Calculated properties

[PBE+D3(BJ)] Sb2S3, ultrathin sheet, constrained to the Sb2Se3 lattice: hole mass (harmonic mean over directions) = 0.726 m_e
[rev-vdW-DF2] trigonal Ge2As2Te5 (P-3m1, No. 164), +1.6% equibiaxial strain in (0001), other strain components zero (remark: doubtful: the gap is so narrow that the bands may be inverted): hole mass (harmonic mean over directions) = 0.138 m_e
[PBEsol] SnSiC2 (P63mc): hole mass (harmonic mean over directions) = 0.481 m_e, shear modulus (Hill average) = 114.3 GPa, Young's modulus (Hill average) = 280.3 GPa, elastic constant C11 = 334.1 GPa, elastic constant C12 = 96.06 GPa
[vdW-DF2] ScGaAlN3 (Cc): hole mass (harmonic mean over directions) = 1.721 m_e
[r2SCAN+D3(BJ)] SnPtS4 (P3m1): hole mass (harmonic mean over directions) = 1.306 m_e
[GLLB-SC] zinc-blende CdS (F-43m, No. 216), +1.5% equibiaxial strain in (110), other strain components zero: hole mass (harmonic mean over directions) = 0.384 m_e [experiment: unstrained CdS (P63mc): hole mass 0.8 m_e (300 K)]
[PBEsol] hexagonal LiO (P63/mmc, No. 194), (0001) biaxial strain, ε = +1.5% (remark: doubtful): hole mass (harmonic mean over directions) = 2.615 m_e
[PBE+D3(BJ)] trigonal ordered InTe0.25Se0.25S0.5 (P3m1, No. 156) (remark: doubtful: the gap is so narrow that the bands may be inverted): hole mass (harmonic mean over directions) = 0.327 m_e